First-principles data

With r²SCAN+rVV10, we obtain for the reaction Ru(EtCp)2 → C14H17Ru* + H* (by C-H scission; Ru(EtCp)2 = bis(ethylcyclopentadienyl)ruthenium) at a full inhibitor layer of pyridine (bound by pyridine → pyridine*; 2.5 per nm²), less one molecule per cell, on clean Ru(0001) (simulation cell cross-section 1.57 nm²) a Bader charge on the reacting Ru atom in the transition state of 0.09 e, a Bader charge on the reacting C atom in the transition state of -0.33 e and a Bader charge on the reacting H atom in the transition state of 0.00 e.
Calculations on the reaction Ru(tmm)(CO)3 → Ru(tmm)(CO)2* + CO* (Ru(tmm)(CO)3 = tricarbonyl(trimethylenemethane)ruthenium) on bare W(110) (1.13 nm² cell) with r²SCAN+rVV10 yield a Bader charge on the reacting Ru atom in the transition state of 0.36 e and a Bader charge on the reacting C atom in the transition state of 0.03 e.
With r²SCAN+rVV10, we obtain for the reaction TiCl4 → TiCl3* + Cl* on native-oxide model for ruthenium consisting of a disordered RuO2 layer on Ru(0001) with 3.8 OH per square nanometre (simulation cell cross-section 1.57 nm²) (remark: a structure isn't fully relaxed; its electronic state is in doubt; one patch of a glass that a learned potential made; the reference surface relaxed to a lower form) a Bader charge on the reacting Ru atom in the transition state of 1.22 e, a Bader charge on the reacting Ti atom in the transition state of 2.08 e and a Bader charge on the reacting Cl atom in the transition state of -0.55 e.
Calculations on the reaction Ru(EtCp)* + H2 → RuH* + EtCpH on hydroxylated monoclinic ZrO2(-111), with 4.5 bridging OH per nm², carrying the product of O-H* + Ru(EtCp)2 → O-Ru(EtCp)* + EtCpH (1.33 nm² cell) with r²SCAN+rVV10 (remark: the precursor's own reaction is doubtful) yield a Bader charge on the reacting Ru atom in the transition state of 0.90 e.
With r²SCAN+rVV10, we obtain for the reaction RuO2(OH)(μ-O)* + H2 → RuHO(OH)2(μ-O)* on methylated amorphous SiO2 (a model of SiOCH), with 2.8 Si-CH3 and 1.4 OH per nm², carrying the product of C-H* + RuO4 → C-(RuO4·H)* (1.45 nm² cell) (remark: one patch of a glass that a learned potential made; the slab may have a lower form) a Bader charge on the reacting Ru atom in the transition state of 2.03 e and a Bader charge on the reacting O atom in the transition state of -0.88 e.
With r²SCAN+rVV10, we obtain for the reaction O-H* + RuO4 → O-RuO3(OH)* on (0001) facet of wurtzite-type ZnO bearing 5.6 bridging hydroxyl (OH) groups per square nanometer (simulation cell cross-section 1.08 nm²) (remark: the polar slab has an unscreened field) a Bader charge on the reacting Ru atom in the transition state of 2.40 e.
Calculations on the reaction Ru(PhEt)(Et-chd·H)* + H2 → Ru(Et-chd·H)(H2)* + PhEt (with further changes of bonds) on O-Ru(PhEt)(Et-chd·H)* on a-Al2O3 (7.2 OH per nm²), formed by reaction of Ru(PhEt)(Et-chd) with O-H* (simulation cell cross-section 1.11 nm²) with r²SCAN+rVV10 (remark: one patch of a glass that a learned potential made; the slab has a lower form) yield a Bader charge on the reacting Ru atom in the transition state of 0.92 e.
With r²SCAN+rVV10, we obtain for the reaction RuCp2 → Ru(C5H5)* + C5H5* (RuCp2 = bis(cyclopentadienyl)ruthenium) on clean Mo(110) (simulation cell cross-section 1.12 nm²) (remark: crowded by its periodic images) a Bader charge on the reacting Ru atom in the transition state of -0.04 e.